Simulation summary

PBE gives the (11-20) facet of hexagonal TiAl (titanium aluminide) in P-6m2, hexagonal (thickness t = 4.3 Å) an E_vac − E_F of 3.76 eV.

PBE predicts that Mo substituting for Nb in Au3NbSe3S in R3m (1 in 4) has a cell parameter a of 8.516 Å, a lattice constant c of 10.76 Å, an avg. dopant–NN distance (4 neighbors) of 2.440 Å and an atomic volume change ΔΩ/Ω_0 of 0.131 %.

PBEsol gives the point defect Bi_Cu in a sheet of CuO (copper(II) oxide) (5.56% Bi-doped) (remark: doubtful) an E_vac − E_F of 4.99 eV.

rev-vdW-DF2 predicts that a sheet of InBr in Cmcm (3 layers) has a mean NN distance of 3.030 Å, a separation of the outermost nuclei along the surface normal of 15.91 Å and an average layer spacing d_avg of 6.181 Å.

PBE predicts that the point defect V_Mg^{0} (site 1 of 2) in tetragonal Mg2SnSiN4 in I-4, tetragonal (supercell size: 32 atoms) has a net spin magnetic moment per cell of 2 μ_B and a highest spin moment of any atom of 0.460 μ_B.

HSE06 gives the (110) facet of cubic Cu4OSe in P-43m, cubic (thickness t = 6.6 Å) an ionization energy of 5.81 eV.

PBE+D3(BJ) gives the point defect As_S (site 2 of 7) in monoclinic Mo4S7Se in Pm, monoclinic (7.14% As-doped) a cell parameter a of 5.503 Å, a b-axis lattice constant of 3.179 Å, a lattice constant c of 12.00 Å, an avg. dopant–NN distance (3 neighbors) of 2.517 Å and an atomic volume change ΔΩ/Ω_0 of -0.381 %.

PBE+D3(BJ) predicts that the (11-20) facet of trigonal Cd2SSe in P3m1, trigonal (thickness t = 6.4 Å) has a CBM depth below vacuum of 3.94 eV.

vdW-DF-cx predicts that the (010) facet of monoclinic GeSiO4 in P21/c, monoclinic (thickness t = 4.3 Å) (remark: doubtful: it includes the strain energy of another functional's geometry) has a surface energy of 1.31 J/m2.

r2SCAN gives the point defect Sb_Li^{0} in tetragonal LiSb in P4/mmm, tetragonal (supercell size: 32 atoms) (remark: doubtful) an electronic DOS in a window of about ±0.4 eV centered on the Fermi energy of 0.301 states/eV per atom.

PBE gives the (100) facet of monoclinic CoCu2 in C2/m, monoclinic (thickness t = 18.4 Å) a magnetic moment per atom of 0.48 μ_B/atom.

PBE predicts that the point defect Mo_Sn in tetragonal HfSnS4 in I-4, tetragonal (1/5 substitution) has a net spin magnetic moment per cell of 2 μ_B and a highest spin moment of any atom of 1.305 μ_B.

PBE gives Mo substituting for W in Ti3WCN in Imm2 (12.5% Mo) a cell parameter a of 4.144 Å, a b-axis lattice constant of 4.283 Å, a lattice constant c of 8.712 Å, an avg. dopant–NN distance (3 neighbors) of 2.071 Å and an atomic volume change ΔΩ/Ω_0 of 0.015 %.

r2SCAN predicts that a thin (110)-oriented layer of AlSb (aluminum antimonide) (thickness ~9 Å, N replacing the outermost Sb atoms) (remark: doubtful) has an E_vac − E_F of 4.82 eV.

LDA gives hexagonal tantalum disilicide a ΔH_f of -0.56 eV/atom. In experiments on it, the formation enthalpy is -27.9 kcal/mol (298 K).

PBEsol predicts that W2MoGeSi5 in Cm has an electronic DOS in a window of about ±0.4 eV centered on the Fermi energy of 0.147 states/eV per atom.

PBEsol gives the point defect Bi_Ge (next to 5 Ge and 5 W) in orthorhombic WGeSi in Amm2, orthorhombic (1/8 substitution) a substitution energy E_sub of 2.84 eV.

AM05 predicts that the (001) facet of monoclinic MgAl4 in C2/m, monoclinic (thickness t = 6.2 Å) (remark: doubtful: it includes the strain energy of another functional's geometry) has a surface energy of 1.25 J/m2.

PBE gives monoclinic Sn3Pb3Ge6Si8 in Pm, monoclinic a theoretical density of 5.088 g cm⁻³, a mean NN distance of 2.522 Å, a cell parameter a of 7.303 Å, a b-axis lattice constant of 4.246 Å, a lattice constant c of 17.41 Å and an angle β between the conventional lattice vectors a and c of 97.87 degrees.

PBE gives a neutral Cl vacancy in Ni3PSn2Cl in R3m (28-atom cell) a mean outward NN displacement Δr around the defect of -0.119 Å and a maximum atomic displacement in the host lattice of 0.293 Å.

PBE predicts that trigonal WTaS3Se in P3m1, trigonal has an electronic DOS in a window of about ±0.4 eV centered on the Fermi energy of 0.358 states/eV per atom.

r2SCAN+rVV10 predicts that Bi substituting for Se (site 1 of 3) in W3MoS5Se3 in Cm (1 in 6) (remark: doubtful: it includes the strain energy of another functional's geometry) has a substitution energy E_sub of 2.48 eV.

LDA gives the point defect N_i^{0} in anti-NiAs-type niobium mononitride (supercell size: 36 atoms) an electronic DOS in a window of about ±0.4 eV centered on the Fermi energy of 0.207 states/eV per atom.

r2SCAN gives the (0001) facet of hexagonal Mn3Ir in P63/mmc, hexagonal (thickness t = 4.0 Å) (remark: doubtful) an electronic DOS in a window of about ±0.2 eV centered on the Fermi energy of 1.054 states/eV per atom.

PBE predicts that the (100) surface of TiSiO4 in Cmmm (6.2 Å film) has an ionization energy of 7.77 eV.

LDA predicts that a sheet of TiSSe in P3m1 (4 layers) has an electronic DOS in a window of about ±0.2 eV centered on the Fermi energy of 0.258 states/eV per atom.

PBE predicts that the point defect V_N^{0} (next to 3 In and 3 Sc) in trigonal ScInGaN3 in P3m1, trigonal (24-site supercell, all Δμ = 0 relative to the elemental phases) (remark: doubtful: it includes the strain energy of another functional's geometry) has a formation energy of 2.48 eV.

PBEsol gives the (100) facet of orthorhombic InGa2PAs2 in Imm2, orthorhombic (thickness t = 8.1 Å) a CBM depth below vacuum of 4.04 eV.

PBEsol predicts that tetragonal SiRu in P4/mmm, tetragonal (biaxially strained by -0.8% in the (001) plane) has a cell parameter a of 2.886 Å and a lattice constant c of 2.926 Å.

PBE gives cubic Au (gold) in Fm-3m, cubic an electronic DOS in a window of about ±0.2 eV centered on the Fermi energy of 0.291 states/eV per atom and a mean carrier speed at the Fermi energy of 13.31 10⁵ m/s.

PBE+D3 predicts that the (11-20) facet of trigonal GaAlNP in P3m1, trigonal (thickness t = 8.7 Å) (remark: doubtful: it includes the strain energy of another functional's geometry) has a surface energy of 0.56 J/m2.

LDA predicts that the (0001) facet of epsilon-iron (thickness t = 7.6 Å) (remark: doubtful) has an E_vac − E_F of 5.54 eV. When Fe (α, Im-3m) is measured, the work function is 4.5 eV (thermionic).